Calculated properties

NH2O⁻ attack in aqueous solution that breaks the Si–Si bond of SiH-Si at a (111)-type corner of a ten-atom silicon cage passivated with hydrogen, 3 further explicit waters, etchant at 1 mol/L, associative path / ωB97M-V/SMD//B3LYP-D4 (remark: this method missed its lab check; the change with temperature is unreliable) / Gibbs energy barrier at 80 °C (largest rise from the reactants or any minimum reached first) 78.5 kJ/mol / log10 of the Eyring rate per bond in s⁻¹ (80 °C, 1 mol/L of etchant) 1.3
a single Pt adatom on bare TaC(100) / transition-state theory on rev-vdW-DF2 with r2SCAN+rVV10's prefactor (remark: the same calculation in r2SCAN+rVV10 missed its lab check on barriers) / rate per path of hopping in the easiest direction (25 °C) 570000 s⁻¹ / rate per path of hopping in the easiest direction (100 °C) 1e+07 s⁻¹ / rate per path of hopping in the easiest direction (250 °C) 2.9e+08 s⁻¹ / rate per path of hopping in the easiest direction (400 °C) 1.8e+09 s⁻¹
MoBr4(g) + (10/3) SiH3N(CH3)2(g) ⟶ MoSi2(s) + (4/3) SiBr3N(CH3)2(g) + 2 CH3NCH2(g) + 6 H2(g) / ωB97M(2) with measured sublimation enthalpies and rev-vdW-DF2's formation energy of the solid (remark: the same calculation in ωB97M-V missed its lab check) / reaction enthalpy at 298 K -2.30 eV
a-In–Ga–Zn–O with cation ratio In:Ga:Zn = 1:2:1, O atom (bonded to 1 In, 1 Ga and 2 Zn; to 1 In, 1 Ga and 1 Zn without the defect; 3.97 Å from the defect) at interstitial H (charge +1; as a hydroxyl; nearest metals Ga at 2.5 Å, Ga at 2.5 Å, Zn at 2.9 Å, In at 3.0 Å and In at 4.0 Å) / HSE06 on r2SCAN geometries (remark: such values missed their lab check; a learned potential made the glass; includes a lasting rearrangement of the glass) / quadrupole coupling C_Q of ¹⁷O -2.84 MHz
fluorine-passivated β-Ga2O3(010) with 11.6 fluorine atoms per nm², ligand transfer F* + B(NMe2)3 → NMe2* + BF(NMe2)2, which hands NMe2 to a top Ga atom (originally bonded to 3 F and 2 O), 1.37 nm² cell / RPBE//r2SCAN+rVV10 (remark: r2SCAN+rVV10 missed its lab check on barriers; a lower path may exist; a more strongly bound state lies off this path; the surface is metastable, as it has a lower form) / overall barrier (largest rise from any state to a later one, desorption included) 1.44 eV
beta-Ga2O3 (C2/m) containing 1.6×10²¹ rhenium atoms per cubic centimeter in place of 4.17% of its gallium atoms, periodic array of neutral dopants, site beside 6 O, at the undoped r2SCAN lattice, site symmetry m, no spin-orbit coupling / HSE06 on r2SCAN geometries (remark: not checked against measurements) / shift of the valence band edge on doping (aligned at the host's cores) -0.034 eV / spectral weight kept by the valence band edge 98 % / share of the valence band edge on Re 0.1 % / spin splitting of the valence band edge (minority minus majority) 0.038 eV / shift of the conduction band edge on doping (aligned at the host's cores) 0.123 eV / spectral weight kept by the conduction band edge 85 %
slab model of the orthorhombic Pca21 Hf0.5Zr0.5O2 (001) surface (free-standing, 6 cation layers), polar axis c, Hf and Zr in alternate planes, 1×2 cell, with 2 × (OH⁻ added on the positive face and H⁺ added on the negative face), doped with 1 Ca for Hf and 1 O vacancy per 53 Å² cell, dopants in the outermost cation layer at the polarization's positive face / r2SCAN+rVV10 (remark: this method missed its lab check; includes a lasting rearrangement of the host; includes a rearrangement of a face with the dopants in the middle) / segregation energy from the film's middle (negative if favorable) -0.684 eV per Ca
4H-SiC (P63mc), Ge on Si's site next to S on C's site, on the hexagonal site of C and the hexagonal site of Si, net spin 0 μB at charge +2 and 1 μB at charge +1 / DFT (r2SCAN) (remark: the pair isn't bound at some charges; this method missed its lab check) / transition level above valence band (+2/+1) 2.10 eV / transition level below conduction band (+2/+1) 0.51 eV
Ga-Zn-O in the amorphous phase (Ga:Zn at. ratio 1:2), O atom (bonded to 2 Ga and 2 Zn at 1.83 to 2.15 Å), defect-free, quenched sample 5 / r2SCAN with semicore states (remark: such values missed their lab check; a learned potential made the glass) / quadrupole coupling C_Q of ¹⁷O 2.72 MHz
reactant complex of the gas-phase ligand exchange WOF4 + Al(N(CH3)2)3 → WO(N(CH3)2)F3 + Al(N(CH3)2)2F, singlet / ωB97X-D3(BJ) / entropy at 298 K and 1 bar relative to the separated reactants -183.2 J/(mol K) / O-Al distance (additional bond between the two reactants) 1.88 Å / O-Al Mayer bond order (additional bond between the two reactants) 0.59 / total Hirshfeld charge on the first reactant's atoms -0.08 e
reaction Al(CH2CHCH2)(N(CH3)2)2* → Al(N(CH3)2)2* + CH2CHCH2* on Al-terminated Ni2Al3(10-11) / r2SCAN+rVV10//rev-vdW-DF2 (remark: the same calculation in rev-vdW-DF2 missed its lab check; the barrier may be too low, as DFT didn't follow the whole path; the barrier may be far too high, as the path may not begin at the reactant's lowest pose) / activation barrier from the adsorbed reactant 0.69 eV / energy of the transition state relative to the gas-phase reactant -3.02 eV
gaseous Si(vinyl)4, name: tetravinylsilane / G0W0@ωB97X-D3(BJ)//ωB97X-D3(BJ) / binding energy of occupied level 1 (counted from the highest, with levels of like energy grouped) 9.9 eV / binding energy of occupied level 2 (counted from the highest, with levels of like energy grouped) 10.2 eV / binding energy of occupied level 3 (counted from the highest, with levels of like energy grouped) 11.2 eV / binding energy of occupied level 4 (counted from the highest, with levels of like energy grouped) 13.2 eV / binding energy of occupied level 5 (counted from the highest, with levels of like energy grouped) 14.0 eV / binding energy of occupied level 6 (counted from the highest, with levels of like energy grouped) 14.9 eV
C (Fd-3m), C–C defect pair (C_i–C_i), charge -1, C1 symmetry, atom: the defect's C with the longer distance to its nearest C, with 3 C as neighbours / DFT (r2SCAN) / single-atom (Einstein) wavenumber (stiffest axis, with all other atoms held) 1431 cm-1 / single-atom (Einstein) wavenumber (middle axis, with all other atoms held) 1190 cm-1 / single-atom (Einstein) wavenumber (softest axis, with all other atoms held) 679 cm-1
corundum (Al2O3), Zr–Si defect pair (Zr_Al–Si_Al), charge -1, spin 1/2, about C1 symmetry, nucleus: O with 2 Al at 1.73 to 1.74 Å and 1 Zr at 2.10 Å, 2.1 Å from the atom with the most spin / hybrid DFT (HSE06) (remark: this charge is never the stable one) / isotropic ¹⁷O hyperfine coupling a -1.20 MHz / axial ¹⁷O hyperfine coupling b (A∥ = a + 2b) -5.31 MHz / quadrupole coupling eQVzz/h of ¹⁷O -2.74 MHz / field-gradient asymmetry η 0.32 / net spin on the atom (in its Voronoi cell) 0.053 electrons / net p spin on the atom (in its PAW sphere) 0.012 electrons
β-Si3N4(0001) with 6.0 NH2 and 6.0 NH per nm², recoil ejection of N from the surface, kick along the outward normal to the N atom, which has 3 N-Si bonds to the surface and lies 2.10 Å below the highest atom, 1.50 nm² cell at 0 K / r2SCAN molecular dynamics (remark: not checked against measurements; from the kinematics of one elastic head-on hit from behind, so not a sputtering threshold) / minimum He ion energy to give the threshold recoil 18.5 eV / minimum Ne ion energy to give the threshold recoil 13.2 eV / minimum Ar ion energy to give the threshold recoil 16.6 eV / minimum Kr ion energy to give the threshold recoil 26.0 eV / minimum Xe ion energy to give the threshold recoil 36.7 eV / minimum electron energy to give the threshold recoil 75.9 keV
adsorbate-free Cu(111), surface Cu atom (bonded to 9 Cu, and to C of the adsorbate; 0.2 Å above the adsorbate-free surface's top heavy atom; one of 2 alike) beside intact adsorbed RuCpEt(CO)2, coverage 1.14 per nm² / r2SCAN ΔSCF on r2SCAN+rVV10 geometries (remark: its lab check passed, but had no case like this) / core-level Cu 2p3/2 binding energy (from the Fermi level, calibrated to one measured line) 933.25 eV / core-level Cu 2p3/2 binding-energy shift (relative to the substrate's own line) 0.45 eV / initial-state part of the Cu 2p3/2 shift (relative to the substrate's own line) 0.62 eV / final-state (screening) part of the Cu 2p3/2 shift (relative to the substrate's own line) -0.17 eV
oxidation of the Ge-Si linkage of the cluster Ge(OH)3-SiH3, modelling SiGe, by aqueous CH₃COOOH in the presence of HF, 3 further explicit waters, etchant at 1 mol/L, its parts already together, multistep oxidation / ωB97M-V/SMD//B3LYP-D4 (remark: this method missed its lab check; no saddle was found, so a constrained structure stands in for it) / electronic energy of the fifth transition state relative to the separated reactants (Si-O forms) -87.3 kJ/mol / electronic energy of the seventh transition state relative to the separated reactants (Si-F breaks and H transfer) -48.2 kJ/mol
reaction Rh(EtCp)(chd)* → Rh(cyclo[C(CHCH3)CHCHCHCH])(chd)* + H* on Rh(111) precovered with 5.7 NH per nm², 1.57 nm² cell, chd: 1,3-cyclohexadiene / harmonic transition-state theory on r2SCAN+rVV10//rev-vdW-DF2 (remark: the same calculation in rev-vdW-DF2 missed its lab check on clean surfaces' barriers; the barrier may be too high, as the path starts above the reactants' lowest state; any barrier to entering the layer is left out; the slab's lower magnetic state isn't used; may be too fast, as any rise to the separated fragments isn't counted) / log10 of the reaction probability per collision from the gas (300 °C, if the layer doesn't block it) -1.9
the aqueous cleavage of the Ge-Ge bond of Ge(OH)2F-GeH3 (a cluster model of germanium) by water, 3 further explicit waters, in pure water, associative path / ωB97M-V/C-PCM//B3LYP-D4 (remark: this method missed its lab check; ωB97M-V's barriers for Ge and SiGe are far above those from measured etch rates) / Gibbs energy barrier at 25 °C (largest rise from the reactants or any minimum reached first) 164.0 kJ/mol / log10 of the Eyring rate per bond in s⁻¹ (25 °C, in pure water) -15.9
galena (PbS) (Fm-3m), Br on S's site / hybrid DFT (HSE06) / distance from the Br atom to its nearest neighbour, Pb (charge +1) 3.16 Å / displacement of the Br atom from the lattice site (charge +1) 0.01 Å
surface reaction Al(CH3)3(ads) → Al(CH3)2(ads) + CH3(ads) on Mo(321) at an initial CH3 coverage of 7.2 nm⁻², 1.11 nm² cell / rev-vdW-DF2 (remark: this method missed its lab check on clean surfaces' barriers; the saddle has no imaginary mode on a rigid slab; the layer rearranges into a higher form than its reference, and a lower one may exist; the search may have missed a lower arrangement of the layer; it binds differently on the clean surface; the clean surface's value is doubtful) / energy of the transition state less that on the clean surface, both relative to the gas 2.63 eV
amorphous In-Ga-Zn oxide (In:Ga:Zn = 5:1:3), nearest metal to an H on metal at an O vacancy holding two H (charge +2) / LAK on r2SCAN geometries (remark: such values missed their lab check, which had only other elements; a learned potential made the glass; some sites include a lasting rearrangement of the glass) / size of the quadrupole coupling C_Q of ¹¹⁵In (mean over 5 sites where that is In) 234 MHz / size of the quadrupole coupling C_Q of ¹¹⁵In (lowest of 5 sites where that is In) 159 MHz / size of the quadrupole coupling C_Q of ¹¹⁵In (highest of 5 sites where that is In) 286 MHz / scatter (1σ) of the size of the quadrupole coupling C_Q of ¹¹⁵In (over 5 sites where that is In) 57 MHz
ZnO, Si–Ag defect pair (Si_Zn–Ag_Zn), charge +2, spin 1/2, about C1 symmetry, nucleus: Ag with 3 O at 2.06 to 2.13 Å, part of the defect and with the most spin / hybrid DFT (HSE06) (remark: transition-metal guests' couplings missed their lab check; the orbital term is left out, and may be large) / isotropic ¹⁰⁷Ag hyperfine coupling a 96.9 MHz / axial ¹⁰⁷Ag hyperfine coupling b (A∥ = a + 2b) 27.5 MHz
InAl7N8 (Cm), P on Al's site, an ordered alloy, on the 2a site with 4 N neighbours at a mean 1.91 Å / r2SCAN with HSE06 band edges (remark: a charge may not be stable; a further charge may be stable) / lowest stable charge -2 e